Simulation summary

BiBaAs₂ (space group C2/m, no. 12) by r2SCAN+rVV10 -> Ba 5p PDOS per atom integrated over occupied states 6.0, occupied Ba 5p band centre relative to E_F -14.02 eV, Bi 6s PDOS per atom integrated over occupied states 1.8, occupied Bi 6s band centre relative to E_F -11.36 eV, Bi 6p PDOS per atom integrated over occupied states 3.1, occupied Bi 6p band centre relative to E_F -3.43 eV
InBa₃Si (space group C2/m, no. 12) by r2SCAN meta-GGA -> Si 3p PDOS per atom integrated over occupied states 3.6, occupied Si 3p band centre relative to E_F -2.16 eV
LuInF6 (space group Fm-3m) by r2SCAN meta-GGA -> In 5p PDOS per atom integrated over occupied states 0.5, centroid of the occupied In 5p PDOS (E_VBM = 0) -3.21 eV, F 2p PDOS per atom integrated over occupied states 5.6, centroid of the occupied F 2p PDOS (E_VBM = 0) -1.99 eV
LaK₃Ge₂O₇ (space group P6₃/mmc, no. 194) by r2SCAN meta-GGA -> Ge 4s PDOS per atom integrated over occupied states 0.5, centroid of the occupied Ge 4s PDOS (E_VBM = 0) -6.34 eV, Ge 4p PDOS per atom integrated over occupied states 1.0, centroid of the occupied Ge 4p PDOS (E_VBM = 0) -3.21 eV, O 2p PDOS per atom integrated over occupied states 5.0, centroid of the occupied O 2p PDOS (E_VBM = 0) -1.49 eV
WCaSr₂N₄ (space group Pmn2₁, no. 31) by r2SCAN meta-GGA -> W 5d PDOS per atom integrated over occupied states 3.5, centroid of the occupied W 5d PDOS (E_VBM = 0) -3.15 eV, N 2p PDOS per atom integrated over occupied states 4.5, centroid of the occupied N 2p PDOS (E_VBM = 0) -1.79 eV
ZnIr₆Hf₅ (space group Immm, no. 71) by r2SCAN meta-GGA -> Hf 5d PDOS per atom integrated over occupied states 3.0, occupied Hf 5d band centre relative to E_F -3.76 eV, Ir 5d PDOS per atom integrated over occupied states 8.0, occupied Ir 5d band centre relative to E_F -3.57 eV, Zn 3d PDOS per atom integrated over occupied states 9.9, occupied Zn 3d band centre relative to E_F -7.63 eV
Co₃Ti₂Mg (space group P4/mmm, no. 123) by r2SCAN meta-GGA -> Ti 3d PDOS per atom integrated over occupied states 3.0, occupied Ti 3d band centre relative to E_F -2.28 eV, Co 3d PDOS per atom integrated over occupied states 7.9, occupied Co 3d band centre relative to E_F -2.05 eV
Zn₂Ag₄La (space group I4/mmm, no. 139) by r2SCAN meta-GGA -> Zn 3d PDOS per atom integrated over occupied states 10, occupied Zn 3d band centre relative to E_F -7.50 eV
ZrPb₂F₈ (space group Pnma, no. 62) by r2SCAN meta-GGA -> Pb 6s PDOS per atom integrated over occupied states 1.9, centroid of the occupied Pb 6s PDOS (E_VBM = 0) -3.89 eV, Pb 6p PDOS per atom integrated over occupied states 0.6, centroid of the occupied Pb 6p PDOS (E_VBM = 0) -2.90 eV, Zr 4d PDOS per atom integrated over occupied states 1.5, centroid of the occupied Zr 4d PDOS (E_VBM = 0) -3.45 eV
Pb₃BaK₂O₈ (space group R3m, no. 160) by r2SCAN meta-GGA -> K 3p PDOS per atom integrated over occupied states 6.0, centroid of the occupied K 3p PDOS (E_VBM = 0) -11.36 eV, Ba 5p PDOS per atom integrated over occupied states 5.8, centroid of the occupied Ba 5p PDOS (E_VBM = 0) -10.69 eV, Pb 6s PDOS per atom integrated over occupied states 1.0, centroid of the occupied Pb 6s PDOS (E_VBM = 0) -6.44 eV
Y2Pd4CuP3 (space group P-4m2) by r2SCAN meta-GGA -> Y 4d PDOS per atom integrated over occupied states 2.1, occupied Y 4d band centre relative to E_F -2.91 eV, Pd 4d PDOS per atom integrated over occupied states 9.2, occupied Pd 4d band centre relative to E_F -3.98 eV, Cu 3d PDOS per atom integrated over occupied states 9.8, occupied Cu 3d band centre relative to E_F -2.83 eV
Y₂BaCl₈ (space group C2/c, no. 15) by r2SCAN+rVV10 -> Ba 5p PDOS per atom integrated over occupied states 6.0, centroid of the occupied Ba 5p PDOS (E_VBM = 0) -10.65 eV, Y 4d PDOS per atom integrated over occupied states 1.6, Cl 3p PDOS per atom integrated over occupied states 5.5, centroid of the occupied Cl 3p PDOS (E_VBM = 0) -1.43 eV
TaHfMn₂O₈ (space group Cmmm, no. 65) by r2SCAN+U -> Mn 3d PDOS per atom integrated over occupied states 4.8, occupied Mn 3d band centre relative to E_F -4.72 eV, Hf 5d PDOS per atom integrated over occupied states 1.7, occupied Hf 5d band centre relative to E_F -4.86 eV, Ta 5d PDOS per atom integrated over occupied states 2.3, occupied Ta 5d band centre relative to E_F -5.26 eV
TlPdNd (space group P6̄2m, no. 189) by r2SCAN meta-GGA -> Nd 5d PDOS per atom integrated over occupied states 2.1, occupied Nd 5d band centre relative to E_F -2.18 eV, Pd 4d PDOS per atom integrated over occupied states 9.3, occupied Pd 4d band centre relative to E_F -3.11 eV, Tl 6s PDOS per atom integrated over occupied states 1.3, occupied Tl 6s band centre relative to E_F -6.87 eV
Cu6MgOF11 (space group P1) by r2SCAN+U -> Cu 3d PDOS per atom integrated over occupied states 9.3, centroid of the occupied Cu 3d PDOS (E_VBM = 0) -4.24 eV, O 2p PDOS per atom integrated over occupied states 5.2, centroid of the occupied O 2p PDOS (E_VBM = 0) -4.51 eV, F 2p PDOS per atom integrated over occupied states 5.7, centroid of the occupied F 2p PDOS (E_VBM = 0) -5.31 eV
ZnAgPdSc (space group F4̄3m, no. 216) by r2SCAN meta-GGA -> Zn 3d PDOS per atom integrated over occupied states 10, occupied Zn 3d band centre relative to E_F -7.32 eV
Ru₂FeTa (space group Fm3̄m, no. 225) by r2SCAN meta-GGA -> Ta 5d PDOS per atom integrated over occupied states 3.8, occupied Ta 5d band centre relative to E_F -3.35 eV, Fe 3d PDOS per atom integrated over occupied states 6.3, occupied Fe 3d band centre relative to E_F -4.01 eV, Ru 4d PDOS per atom integrated over occupied states 7.4, occupied Ru 4d band centre relative to E_F -2.96 eV
TmMoO4F (space group P21/c) by r2SCAN meta-GGA -> Tm 5d PDOS per atom integrated over occupied states 1.1, centroid of the occupied Tm 5d PDOS (E_VBM = 0) -3.08 eV, Mo 4d PDOS per atom integrated over occupied states 3.4, centroid of the occupied Mo 4d PDOS (E_VBM = 0) -3.71 eV, O 2p PDOS per atom integrated over occupied states 4.7, centroid of the occupied O 2p PDOS (E_VBM = 0) -1.98 eV
AuCu3-type Pd₃Y by r2SCAN meta-GGA -> Y 4d PDOS per atom integrated over occupied states 2.0, occupied Y 4d band centre relative to E_F -2.76 eV, Pd 4d PDOS per atom integrated over occupied states 9.4, occupied Pd 4d band centre relative to E_F -2.55 eV
Ga₂HgLi₂Cl₆ (space group P1̄, no. 2) by r2SCAN+rVV10 -> Hg 5d PDOS per atom integrated over occupied states 10, centroid of the occupied Hg 5d PDOS (E_VBM = 0) -4.25 eV, Ga 4s PDOS per atom integrated over occupied states 1.0, centroid of the occupied Ga 4s PDOS (E_VBM = 0) -6.81 eV, Ga 4p PDOS per atom integrated over occupied states 1.5, Cl 3p PDOS per atom integrated over occupied states 5.5
Zr6MnSb2 (space group P-62m) by r2SCAN meta-GGA -> Sb 5p PDOS per atom integrated over occupied states 3.7, occupied Sb 5p band centre relative to E_F -3.58 eV
Sm₂K₃SbTe₆ (space group C2/m, no. 12) by r2SCAN+rVV10 -> K 3p PDOS per atom integrated over occupied states 6.0, centroid of the occupied K 3p PDOS (E_VBM = 0) -13.66 eV, Sm 5d PDOS per atom integrated over occupied states 1.9, Sb 5s PDOS per atom integrated over occupied states 1.9, centroid of the occupied Sb 5s PDOS (E_VBM = 0) -8.19 eV, Sb 5p PDOS per atom integrated over occupied states 2.5
InRh₂Y₄Ge₄ (space group C2/m, no. 12) by r2SCAN meta-GGA -> In 5p PDOS per atom integrated over occupied states 2.1, occupied In 5p band centre relative to E_F -2.82 eV, Ge 4s PDOS per atom integrated over occupied states 1.3, occupied Ge 4s band centre relative to E_F -9.08 eV, Ge 4p PDOS per atom integrated over occupied states 2.9, occupied Ge 4p band centre relative to E_F -3.07 eV
Mn2RhIr9 (space group P4/mmm) by r2SCAN meta-GGA -> Mn 3d PDOS per atom integrated over occupied states 5.6, occupied Mn 3d band centre relative to E_F -2.97 eV, Rh 4d PDOS per atom integrated over occupied states 8.1, occupied Rh 4d band centre relative to E_F -3.70 eV, Ir 5d PDOS per atom integrated over occupied states 7.9, occupied Ir 5d band centre relative to E_F -3.67 eV
RhPd₃Te₈ (space group C2/m, no. 12) by r2SCAN+rVV10 -> Pd 4d PDOS per atom integrated over occupied states 9.1, occupied Pd 4d band centre relative to E_F -3.83 eV, Rh 4d PDOS per atom integrated over occupied states 8.3, occupied Rh 4d band centre relative to E_F -2.83 eV, Te 5s PDOS per atom integrated over occupied states 1.9, occupied Te 5s band centre relative to E_F -11.67 eV
Ag₂Pd₂Sr₅ (space group Cmce, no. 64) by r2SCAN meta-GGA -> Pd 4d PDOS per atom integrated over occupied states 9.7, occupied Pd 4d band centre relative to E_F -2.66 eV, Ag 4d PDOS per atom integrated over occupied states 9.9, occupied Ag 4d band centre relative to E_F -5.06 eV
TiRhPdCu (space group F-43m) by r2SCAN meta-GGA -> Ti 3d PDOS per atom integrated over occupied states 2.7, occupied Ti 3d band centre relative to E_F -2.88 eV, Rh 4d PDOS per atom integrated over occupied states 8.4, occupied Rh 4d band centre relative to E_F -3.00 eV, Pd 4d PDOS per atom integrated over occupied states 9.2, occupied Pd 4d band centre relative to E_F -4.14 eV
Ti₂ZrO₆ (space group P1, no. 1) by r2SCAN meta-GGA -> Zr 4d PDOS per atom integrated over occupied states 1.7, centroid of the occupied Zr 4d PDOS (E_VBM = 0) -3.27 eV, Ti 3d PDOS per atom integrated over occupied states 1.9, centroid of the occupied Ti 3d PDOS (E_VBM = 0) -3.12 eV, O 2p PDOS per atom integrated over occupied states 4.9, centroid of the occupied O 2p PDOS (E_VBM = 0) -2.28 eV
TiAg₄Se₄ (space group I4̄2m, no. 121) by r2SCAN+rVV10 -> Ag 4d PDOS per atom integrated over occupied states 9.8, centroid of the occupied Ag 4d PDOS (E_VBM = 0) -3.74 eV, Ti 3d PDOS per atom integrated over occupied states 2.8, centroid of the occupied Ti 3d PDOS (E_VBM = 0) -2.43 eV, Se 4p PDOS per atom integrated over occupied states 4.8, centroid of the occupied Se 4p PDOS (E_VBM = 0) -3.07 eV
Sn₄Ga₃PdSr₂ (space group P4̄m2, no. 115) by r2SCAN meta-GGA -> Sn 5s PDOS per atom integrated over occupied states 1.4, occupied Sn 5s band centre relative to E_F -7.48 eV, Sn 5p PDOS per atom integrated over occupied states 2.8, occupied Sn 5p band centre relative to E_F -3.17 eV
Sn₂CrKBr₈ (space group P1̄, no. 2) by r2SCAN+U+rVV10 -> Sn 5p PDOS per atom integrated over occupied states 1.5, Br 4p PDOS per atom integrated over occupied states 5.4, centroid of the occupied Br 4p PDOS (E_VBM = 0) -2.08 eV
GaCo₂Ge (space group P4/mmm, no. 123) by r2SCAN meta-GGA -> Ge 4s PDOS per atom integrated over occupied states 1.3, occupied Ge 4s band centre relative to E_F -10.01 eV, Ge 4p PDOS per atom integrated over occupied states 2.9, occupied Ge 4p band centre relative to E_F -5.20 eV